Computed values

rev-vdW-DF2 run on MoO2Br2* dissociation to MoOBr2* + O* on O/Mo(110) with an initial coverage of 10.7 O atoms/nm², 1.12 nm² cell (remark: this method missed its lab check on clean surfaces' barriers; the layer rearranges into a higher form than its reference, and a lower one may exist; it may split as it lands; the layer has a lower arrangement that the search missed; the saddle has no imaginary mode on a rigid slab; an earlier saddle may be higher) finished: activation energy (Ea) relative to the adsorbed reactant state = 0.64 eV
r²SCAN+rVV10//rev-vdW-DF2 run on *HCHO → *CH2 + *O over Ru(0001) (remark: the same calculation in rev-vdW-DF2 missed its lab check) finished: activation energy (Ea) relative to the adsorbed reactant state = 0.89 eV, TS energy vs. gas-phase reactant = -0.72 eV